When silicon dioxide (SiO2) in I41/amd (anatase-type starting geometry) is calculated with BKS (force field), the relative energy E_rel (reference: I41/amd structure) is -320.9 meV atom⁻¹.